First-principles data

With r2SCAN+rVV10, we obtain for hexagonal ordered MgTe$_{0.25}$Se$_{0.5}$S$_{0.25}$ in P6$_{3}$/mmc a volume of 20.9 Å³ per atom.
With r2SCAN, we obtain for orthorhombic titanium tantalum boride (Ti$_{2}$Ta$_{3}$B$_{6}$) in Cmmm a volume of 10.3 Å³ per atom.
Calculations on spinel CdY$_{2}$S$_{4}$ with r2SCAN yield a volume of 25.4 Å³ per atom.
With r2SCAN+D4, we obtain for rhombohedral Sb$_{4}$Se$_{2}$S in R-3m a volume of 28.1 Å³ per atom.